Q: What does HSE give for antimony on the boron site in c-boron monoarsenide (neutral) (remark: rough, as its electronic state depends on the k-points; rough, as an atom is too loosely held to be harmonic; the force constants are rough)?
A: The radial force constant kr between Sb and each of its 4 nearest As neighbours is 10.6 eV/Å².